Within r2SCAN, MgIn2F8 (C2/m) is found to have an rms vibrational amplitude of magnesium along a single axis at T = 0 K of 0.050 Å, an rms vibrational amplitude of indium along a single axis at T = 0 K of 0.035 Å and an rms vibrational amplitude of fluorine along a single axis at T = 0 K of 0.063 Å. Within r2SCAN, MoB₃ (molybdenum triboride) (R3̄m, No. 166) is found to have an rms vibrational amplitude of molybdenum along a single axis at T = 0 K of 0.028 Å and an rms vibrational amplitude of boron along a single axis at T = 0 K of 0.052 Å. Within r2SCAN+rVV10, InS (indium monosulfide) (P6₃/mmc, No. 194) is found to have an rms vibrational amplitude of indium along a single axis at T = 0 K of 0.043 Å and an rms vibrational amplitude of sulfur along a single axis at T = 0 K of 0.053 Å. Ba₂MnO₃ (C2/c, No. 15) was studied in r2SCAN+U, where its rms vibrational amplitude of barium along a single axis at T = 0 K equals 0.038 Å, its rms vibrational amplitude of manganese along a single axis at T = 0 K equals 0.043 Å and its rms vibrational amplitude of oxygen along a single axis at T = 0 K equals 0.066 Å. Within r2SCAN, AgO (P21/c) is found to have an rms vibrational amplitude of silver along a single axis at T = 0 K of 0.042 Å and an rms vibrational amplitude of oxygen along a single axis at T = 0 K of 0.059 Å. Within r2SCAN+U, BaMn2(P2O7)2 (P-1) is found to have an rms vibrational amplitude of barium along a single axis at T = 0 K of 0.041 Å, an rms vibrational amplitude of manganese along a single axis at T = 0 K of 0.039 Å, an rms vibrational amplitude of phosphorus along a single axis at T = 0 K of 0.041 Å and an rms vibrational amplitude of oxygen along a single axis at T = 0 K of 0.058 Å. Within r2SCAN, AgSbTeO₆ (P3̄1c, No. 163) is found to have an rms vibrational amplitude of silver along a single axis at T = 0 K of 0.048 Å, an rms vibrational amplitude of antimony along a single axis at T = 0 K of 0.033 Å, an rms vibrational amplitude of tellurium along a single axis at T = 0 K of 0.032 Å and an rms vibrational amplitude of oxygen along a single axis at T = 0 K of 0.056 Å. Within r2SCAN+rVV10, Sr₃Al₂As₄ (C2/c, No. 15) is found to have an rms vibrational amplitude of strontium along a single axis at T = 0 K of 0.045 Å, an rms vibrational amplitude of aluminum along a single axis at T = 0 K of 0.052 Å and an rms vibrational amplitude of arsenic along a single axis at T = 0 K of 0.043 Å. NdAuGe (P6₃mc, No. 186) was studied in r2SCAN, where its rms vibrational amplitude of neodymium along a single axis at T = 0 K equals 0.037 Å, its rms vibrational amplitude of gold along a single axis at T = 0 K equals 0.036 Å and its rms vibrational amplitude of germanium along a single axis at T = 0 K equals 0.043 Å. ZnAs₂ (zinc diarsenide) (P2₁/c, No. 14) was studied in r2SCAN, where its rms vibrational amplitude of zinc along a single axis at T = 0 K equals 0.047 Å and its rms vibrational amplitude of arsenic along a single axis at T = 0 K equals 0.041 Å. Within r2SCAN, Rb₂LiLa(BO₃)₂ (P2₁/c, No. 14) is found to have an rms vibrational amplitude of rubidium along a single axis at T = 0 K of 0.052 Å, an rms vibrational amplitude of lithium along a single axis at T = 0 K of 0.078 Å, an rms vibrational amplitude of lanthanum along a single axis at T = 0 K of 0.034 Å, an rms vibrational amplitude of boron along a single axis at T = 0 K of 0.056 Å and an rms vibrational amplitude of oxygen along a single axis at T = 0 K of 0.066 Å. FeVMoO₇ (P1̄, No. 2) was studied in r2SCAN+U, where its rms vibrational amplitude of iron along a single axis at T = 0 K equals 0.041 Å, its rms vibrational amplitude of vanadium along a single axis at T = 0 K equals 0.038 Å, its rms vibrational amplitude of molybdenum along a single axis at T = 0 K equals 0.038 Å and its rms vibrational amplitude of oxygen along a single axis at T = 0 K equals 0.067 Å. Within r2SCAN+rVV10, CdZnTeSe (R3m, No. 160) is found to have an rms vibrational amplitude of cadmium along a single axis at T = 0 K of 0.047 Å, an rms vibrational amplitude of zinc along a single axis at T = 0 K of 0.050 Å, an rms vibrational amplitude of tellurium along a single axis at T = 0 K of 0.040 Å and an rms vibrational amplitude of selenium along a single axis at T = 0 K of 0.045 Å. Within r2SCAN, LiTbSe₂ (R3̄m, No. 166) is found to have an rms vibrational amplitude of lithium along a single axis at T = 0 K of 0.121 Å, an rms vibrational amplitude of terbium along a single axis at T = 0 K of 0.036 Å and an rms vibrational amplitude of selenium along a single axis at T = 0 K of 0.043 Å. Within r2SCAN, HfGeSe (P4/nmm, No. 129) is found to have an rms vibrational amplitude of hafnium along a single axis at T = 0 K of 0.029 Å, an rms vibrational amplitude of germanium along a single axis at T = 0 K of 0.037 Å and an rms vibrational amplitude of selenium along a single axis at T = 0 K of 0.037 Å. Cu₃TaTeSe₃ (R3m, No. 160) was studied in r2SCAN, where its rms vibrational amplitude of copper along a single axis at T = 0 K equals 0.050 Å, its rms vibrational amplitude of tantalum along a single axis at T = 0 K equals 0.030 Å, its rms vibrational amplitude of tellurium along a single axis at T = 0 K equals 0.038 Å and its rms vibrational amplitude of selenium along a single axis at T = 0 K equals 0.042 Å. BaBPO5 (P3121) was studied in r2SCAN, where its rms vibrational amplitude of barium along a single axis at T = 0 K equals 0.037 Å, its rms vibrational amplitude of boron along a single axis at T = 0 K equals 0.051 Å, its rms vibrational amplitude of phosphorus along a single axis at T = 0 K equals 0.041 Å and its rms vibrational amplitude of oxygen along a single axis at T = 0 K equals 0.059 Å. MnCo₂Ga₃ (P4/mmm, No. 123) was studied in r2SCAN, where its rms vibrational amplitude of manganese along a single axis at T = 0 K equals 0.044 Å, its rms vibrational amplitude of cobalt along a single axis at T = 0 K equals 0.041 Å and its rms vibrational amplitude of gallium along a single axis at T = 0 K equals 0.039 Å. La₂RhIn₈ (P4/mmm, No. 123) was studied in r2SCAN, where its rms vibrational amplitude of lanthanum along a single axis at T = 0 K equals 0.034 Å, its rms vibrational amplitude of rhodium along a single axis at T = 0 K equals 0.038 Å and its rms vibrational amplitude of indium along a single axis at T = 0 K equals 0.043 Å. K₂AgP (Cmcm, No. 63) was studied in r2SCAN+rVV10, where its rms vibrational amplitude of potassium along a single axis at T = 0 K equals 0.067 Å, its rms vibrational amplitude of silver along a single axis at T = 0 K equals 0.046 Å and its rms vibrational amplitude of phosphorus along a single axis at T = 0 K equals 0.058 Å. Within r2SCAN, Ni3Ti-type TiPd₃ is found to have an rms vibrational amplitude of titanium along a single axis at T = 0 K of 0.046 Å and an rms vibrational amplitude of palladium along a single axis at T = 0 K of 0.035 Å. SrOs₂P₂ (I4/mmm, No. 139) was studied in r2SCAN, where its rms vibrational amplitude of strontium along a single axis at T = 0 K equals 0.045 Å, its rms vibrational amplitude of osmium along a single axis at T = 0 K equals 0.030 Å and its rms vibrational amplitude of phosphorus along a single axis at T = 0 K equals 0.044 Å. Within r2SCAN, RhAsP (P2₁/c, No. 14) is found to have an rms vibrational amplitude of rhodium along a single axis at T = 0 K of 0.030 Å, an rms vibrational amplitude of arsenic along a single axis at T = 0 K of 0.035 Å and an rms vibrational amplitude of phosphorus along a single axis at T = 0 K of 0.042 Å. Ca3SeO6 (R-3) was studied in r2SCAN, where its rms vibrational amplitude of calcium along a single axis at T = 0 K equals 0.045 Å, its rms vibrational amplitude of selenium along a single axis at T = 0 K equals 0.032 Å and its rms vibrational amplitude of oxygen along a single axis at T = 0 K equals 0.055 Å.